Computed values

- amorphous phase of In-Ga-Zn-O with 5:1:6 cation stoichiometry, O atom (bonded to 2 In, 1 Ga and 1 Zn at 1.89 to 2.28 Å), melt-quench model no. 3, without defects: LAK on r2SCAN geometries (remark: such values missed their lab check; a learned potential made the glass) ¹⁷O quadrupolar coupling constant C_Q 2.93 MHz
- gas-phase dissociative electron attachment e⁻ + InMe2(NC4H8) → InMe2 + NC4H8⁻, ligand: pyrrolidino: ωB97M-V//ωB97X-D3(BJ) (remark: not checked against measurements) 0 K thermochemical threshold energy 2.15 eV
- interstitial oxygen in a stack of amorphous ZrO2 sandwiched between Pt(111) electrodes, 3.7 Å into the electrode, measured from interface 1, 9.9×10¹³/cm²: HSE (remark: one site in one model; its own relaxation would lower it; run without spin; not checked against measurements) defect formation energy for electrons exchanged with the electrode Fermi level, with respect to O2 molecules 0.89 eV
- reaction Ti(N(CH3)2)2(NH3)Cl2* → Ti(N(CH3)2)2(HCl)(NH2)Cl* on N/Ti-terminated TiN(100): harmonic transition-state theory on optB88-vdW//rev-vdW-DF2 (remark: the same calculation in rev-vdW-DF2 missed its lab check on barriers; probably too high; no saddle, and the path may rise further) log10 k_f(200 °C) in s⁻¹ -16.1, log10 k_f(300 °C) in s⁻¹ -10.7, log10 k_f(400 °C) in s⁻¹ -6.9, log10 of the reverse rate constant in s⁻¹ at 300 °C 0.7
- amorphous Ga-Zn oxide (Ga:Zn = 1:1), Zn atom (neighbours O at 1.94, 2.00, 2.04 and 2.44 Å; nearest metal Ga at 2.65 Å; 2.19 Å from the defect) at an O vacancy (charge +1; the missing O was bonded to 1 Ga and 2 Zn; nearest metals Ga at 1.5 Å, Zn at 2.1 Å, Zn at 2.2 Å, Ga at 2.9 Å and Ga at 3.2 Å): LAK on r2SCAN geometries (remark: a learned potential made the glass; this form is never the stable one in HSE06) site-projected s spin magnetisation (PAW sphere) 0.051 electrons, p-electron spin moment of the atom within its PAW sphere 0.045 electrons, d-orbital spin population in the atom's PAW sphere 0.008 electrons
- wurtzite Zn0.67Mg0.33O with 4.17% Na on the cation sublattice compensated by V_O on 2.08% of O sites, stress-free, one Zn30Mg16Na2O47 SQS, most favourable unconstrained ferroelectric reversal path identified in a cell of 48 f.u.: r2SCAN+rVV10 (remark: not checked against measurements; its saddle is one of uniform reversal) polarization reversal barrier 38.2 meV per formula unit
- pseudomorphic vanadium on a bare TiN (111) surface terminated by titanium: rev-vdW-DF2 (remark: the same calculation in r2SCAN+rVV10 missed its lab check on wetting; the slab's magnetism may be an artefact; a layer relaxed to another structure in this method) differential formation energy per atom of monolayer 2 (reference: unstrained bulk metal) -0.13 eV, differential formation energy per atom of monolayer 3 (reference: unstrained bulk metal) 0.41 eV
- single gas-phase pair of neutral Ar and Co atoms, pair energy minus the sum of the isolated-atom energies, lowest state found: scalar-relativistic MP2 (remark: not checked against measurements) pair potential V(r) at r = 1.2 Å 26.14 eV, pair potential V(r) at r = 1.8 Å 2.350 eV, pair potential V(r) at r = 2 Å 1.063 eV, pair potential V(r) at r = 2.2 Å 0.422 eV, pair potential V(r) at r = 2.6 Å 0.132 eV, pair potential V(r) at r = 2.8 Å 0.075 eV
- LaAlGe (I41md, #109), cell and coordinates from the r²SCAN meta-GGA: HSE (remark: its Fermi surface is small, so slight doping could change this greatly; this method found a gap on its coarse mesh, which may be false) ⟨v_F⟩ 5.43 ×10⁵ m/s
- one Pd atom on free-standing pristine monolayer 1H-MoSe2, where it lands, in a periodic sheet of 81 atoms: HSE06+rVV10 on r2SCAN+rVV10 geometries HOMO level, with the atom-side vacuum level as zero -5.70 eV, LUMO level, with the atom-side vacuum level as zero -3.78 eV
- aminated (001) surface of monoclinic HfO2 with bridging NH2 and OH densities of 3.8 and 3.8 nm⁻², respectively, reaction N-H* + SiMe3(NMe2) → N-SiMe3* + HNMe2 (SiMe3(NMe2) = (dimethylamino)trimethylsilane), 1.06 nm² of surface per supercell: r2SCAN+rVV10 (remark: not checked against measurements; the slab has a lower form) energy of the adsorbed products relative to the separated reactants -0.67 eV, reaction energy including product desorption, relative to the separated reactants -0.28 eV, energy of desorption of the volatile product 0.40 eV
- polar orthorhombic (Pca21) ZrO2 with Bi on 6.25% of the cation sites and compensating vacancies on 1.56% of the O sites, stress-free, one quasi-random Zr30Bi2O63 cell: r2SCAN+rVV10 (remark: not checked against measurements) B_VRH 195 GPa, polycrystalline shear modulus in the Hill approximation 99 GPa
- gas-phase dissociation V(OMe)4⁻ → V(OMe)3 + OCH3⁻: ωB97M-V//ωB97X-D3(BJ) (remark: not checked against measurements) fragmentation energy at 0 K 3.31 eV
- NH2⁻ + NH2CH2CH2 fragmentation channel in DEA to gaseous H2NCH2CH2NH2, parent molecule: ethylenediamine: ωB97M-V//ωB97X-D3(BJ) (remark: not checked against measurements) 0 K thermochemical threshold energy 3.00 eV
- Ir(CH2CHCH2)(CO)2* dissociation into Ir(CO)2* and CH2CHCH2* on Ir(111): RPBE//rev-vdW-DF2 (remark: this method puts whole depositions too far uphill) energy of reaction with all species adsorbed separately -0.01 eV
- Hf0.5Zr0.5O2, polar orthorhombic phase (Pca21), (111)-oriented film, ε = -1% (biaxial), one Hf16Zr16O64 special quasirandom structure, monodomain, x1 along the long cell axis, x3 along P referenced to fluorite: LDA (remark: not checked against measurements) elastic constant C44 94 GPa, elastic constant C55 103 GPa, elastic constant C66 143 GPa